{"compound": "B3AlN4", "space_group": "#156", "system": "(11-20) face, d_slab = 4.0 Å", "method": "PBEsol", "surface energy σ [J m-2]": 1.7}
{"compound": "RuNiAl3", "space_group": "#107", "system": "(100) face, d_slab = 9.2 Å", "method": "PBE", "remark": "doubtful: it includes the strain energy of another functional's geometry", "surface energy σ [J m-2]": 2.3}
{"compound": "AlRhCo2", "space_group": "#47", "system": "(110) face, d_slab = 6.3 Å", "method": "PET-OMat-S (machine-learned potential)", "surface energy σ [J m-2]": 1.6}
{"compound": "hcp Cd", "system": "(0001) face, d_slab = 7.9 Å", "method": "PBEsol", "surface energy σ [J m-2]": 0.5, "expt.": "Cd (phase not stated): mean surface energy 0.67 J/m² (573 K)"}
{"compound": "KMgAs", "space_group": "#129", "system": "(100) face, d_slab = 11.4 Å", "method": "RPBE", "remark": "doubtful: it includes the strain energy of another functional's geometry", "surface energy σ [J m-2]": 0.5}
{"compound": "GaAlS3", "space_group": "#12", "system": "(100) face, d_slab = 15.1 Å", "method": "RPBE", "remark": "doubtful: it includes the strain energy of another functional's geometry", "surface energy σ [J m-2]": 0.1}
{"compound": "LaNi2Ge2", "space_group": "I4/mmm", "system": "(100) surface, 4.2 Å film", "method": "PBEsol", "surface energy σ [J m-2]": 1.4}
{"compound": "α-NaS", "space_group": "#189", "system": "(10-10) face, d_slab = 17.5 Å", "method": "PET-OMAD-S (machine-learned potential)", "surface energy σ [J m-2]": 0.5}
{"compound": "AlIr", "space_group": "#166", "system": "(11-20) face, d_slab = 7.0 Å", "method": "r2SCAN", "remark": "doubtful: it includes the strain energy of another functional's geometry", "surface energy σ [J m-2]": 2.3}
{"compound": "MnP-type PdSi", "space_group": "#62", "system": "(001) face, d_slab = 9.3 Å", "method": "PET-MAD-S 1.6 (machine-learned potential)", "surface energy σ [J m-2]": 1.6}
{"compound": "KCaCO3F", "space_group": "#187", "system": "(11-20) face, d_slab = 5.2 Å", "method": "LDA", "remark": "doubtful: it includes the strain energy of another functional's geometry", "surface energy σ [J m-2]": 0.6}
{"compound": "Ga2InP2As", "space_group": "#44", "system": "(010) face, d_slab = 12.0 Å", "method": "LDA", "remark": "doubtful: it includes the strain energy of another functional's geometry", "surface energy σ [J m-2]": 0.9}
{"compound": "InAlSe3", "space_group": "#161", "system": "(11-20) face, d_slab = 13.3 Å", "method": "PET-OMat-S+D3(BJ) (machine-learned potential)", "surface energy σ [J m-2]": 0.5}
{"compound": "BaRu2P2", "space_group": "#139", "system": "(101) face, d_slab = 7.6 Å", "method": "PBE", "remark": "doubtful: it includes the strain energy of another functional's geometry", "surface energy σ [J m-2]": 1.4}
{"compound": "ordered Ge0.5Si0.5O2", "space_group": "#65", "system": "(010) face, d_slab = 15.3 Å", "method": "PBE", "surface energy σ [J m-2]": 1.0}
{"compound": "Li4RhH4", "space_group": "#87", "system": "(001) face, d_slab = 4.1 Å", "method": "PBE+rVV10L", "remark": "doubtful: it includes the strain energy of another functional's geometry", "surface energy σ [J m-2]": 0.7}
{"compound": "zircon-type ScPO4", "space_group": "#141", "system": "(110) face, d_slab = 4.7 Å", "method": "r2SCAN+rVV10", "remark": "doubtful: it includes the strain energy of another functional's geometry", "surface energy σ [J m-2]": 1.2}
{"compound": "OsRuB4", "space_group": "#25", "system": "(110) face, d_slab = 12.2 Å", "method": "PET-OMat-S (machine-learned potential)", "surface energy σ [J m-2]": 1.8}
{"compound": "RhPtAl2", "space_group": "#123", "system": "(110) face, d_slab = 6.6 Å", "method": "LDA", "surface energy σ [J m-2]": 1.6}
{"compound": "BeCdSSe", "space_group": "#160", "system": "(11-20) face, d_slab = 5.8 Å", "method": "PBEsol", "surface energy σ [J m-2]": 0.4}
{"compound": "rock-salt AlAs", "space_group": "Fm-3m", "system": "(001) surface, 5.2 Å film", "method": "PBEsol", "surface energy σ [J m-2]": 0.4}
{"compound": "B2 TiCo", "system": "(110) face, d_slab = 10.5 Å", "method": "PBEsol", "remark": "doubtful: it includes the strain energy of another functional's geometry", "surface energy σ [J m-2]": 2.0}
{"compound": "ordered Ta0.5Nb0.5P", "space_group": "#7", "system": "(010) face, d_slab = 4.7 Å", "method": "MACE-MPA-0 (machine-learned potential)", "surface energy σ [J m-2]": 1.9}
{"compound": "TaP", "space_group": "#187", "system": "(11-20) face, d_slab = 13.1 Å", "method": "MACE-MPA-0 (machine-learned potential)", "surface energy σ [J m-2]": 2.0}
{"compound": "rutile VO2", "space_group": "P42/mnm", "system": "(100) surface, 11.3 Å film", "method": "MACE-MPA-0 (machine-learned potential)", "surface energy σ [J m-2]": 0.8}
{"compound": "Pb3Cd2Te5", "space_group": "#12", "system": "(100) face, d_slab = 6.4 Å", "method": "PBE", "remark": "doubtful: it includes the strain energy of another functional's geometry", "surface energy σ [J m-2]": 0.4}
{"compound": "chalcopyrite AgInSe2", "space_group": "I-42d", "system": "(110) surface, 10.9 Å film", "method": "PBE", "surface energy σ [J m-2]": 0.3}
{"compound": "Ta2NbCo9", "space_group": "#164", "system": "(0001) face, d_slab = 6.3 Å", "method": "PET-OMat-S (machine-learned potential)", "surface energy σ [J m-2]": 2.4}
{"compound": "ferroelectric LiNbO3", "space_group": "R3c", "system": "(11-20) surface, 5.2 Å film", "method": "PBEsol", "remark": "doubtful: it includes the strain energy of another functional's geometry", "surface energy σ [J m-2]": 1.0}
{"compound": "Ge4SiC3", "space_group": "P3m1", "system": "(11-20) surface, 6.7 Å film", "method": "PBE", "surface energy σ [J m-2]": 0.7}
{"compound": "GdN", "space_group": "Fm-3m", "system": "(110) surface, 5.2 Å film", "method": "PBEsol", "surface energy σ [J m-2]": 2.4}
{"compound": "PdNiGeSi", "space_group": "#31", "system": "(100) face, d_slab = 6.8 Å", "method": "SevenNet-0 (machine-learned potential)", "surface energy σ [J m-2]": 0.9}